DFT results

* tetragonal VCrGa (I4mm): r2SCAN elastic constant (C11) 222 GPa, elastic constant (C12) 70.9 GPa, elastic constant (C13) 68.7 GPa, elastic constant (C33) 233 GPa, elastic constant (C44) 116 GPa, elastic constant (C66) 127 GPa
* tetragonal ordered CuTe0.25Se0.25S0.5 (I-4): r2SCAN elastic constant (C11) 87.9 GPa, elastic constant (C12) 76.3 GPa, elastic constant (C13) 75.0 GPa, elastic constant (C33) 93.6 GPa, elastic constant (C44) 20.1 GPa, elastic constant (C66) 22.7 GPa
* cubic Ca3Ni4Al4 (I-43m): r2SCAN elastic constant (C11) 130 GPa, elastic constant (C12) 57.1 GPa, elastic constant (C44) 43.2 GPa
* monoclinic (NH3OH)2TiF6·2H2O (P21/c): r2SCAN+U+rVV10 elastic constant (C11) 35.6 GPa, elastic constant (C12) 16.3 GPa, elastic constant (C13) 28.2 GPa, elastic constant (C22) 61.5 GPa, elastic constant (C23) 28.3 GPa, elastic constant (C33) 66.8 GPa
* C4H16Cl2CuN4O8 (P-1): r2SCAN+rVV10 elastic constant (C45) 1.7 GPa, elastic constant (C46) -1.0 GPa, elastic constant (C56) 4.6 GPa
* tetragonal Mn2CoPtN (P4/mmm): r2SCAN elastic constant (C11) 268 GPa, elastic constant (C12) 81.7 GPa, elastic constant (C13) 120 GPa, elastic constant (C33) 370 GPa, elastic constant (C44) 87.1 GPa, elastic constant (C66) 69.7 GPa
* monoclinic SrSi(AsO4)2 (C2/m): r2SCAN elastic constant (C44) 58.9 GPa, elastic constant (C55) 54.5 GPa, elastic constant (C66) 65.3 GPa, elastic constant (C15) -22.0 GPa, elastic constant (C25) -17.8 GPa, elastic constant (C35) -16.3 GPa
* monoclinic Pt3Bi4 (C2/m): r2SCAN+rVV10 elastic constant (C46) 8.4 GPa
* cubic Ir7Cu (Fm-3m): r2SCAN elastic constant (C11) 517 GPa, elastic constant (C12) 260 GPa, elastic constant (C44) 218 GPa
* monoclinic Sc6C2AsS3 (C2/m): r2SCAN elastic constant (C46) -3.4 GPa
* Sr2SnSe3 (C2/c): r2SCAN+rVV10 elastic constant (C44) 15.6 GPa, elastic constant (C55) 38.8 GPa, elastic constant (C66) 14.0 GPa, elastic constant (C15) -15.5 GPa, elastic constant (C25) -0.3 GPa, elastic constant (C35) 14.5 GPa
* La3Pd4In2 (C2/m): r2SCAN elastic constant (C11) 89.3 GPa, elastic constant (C12) 63.1 GPa, elastic constant (C13) 59.9 GPa, elastic constant (C22) 125 GPa, elastic constant (C23) 73.2 GPa, elastic constant (C33) 107 GPa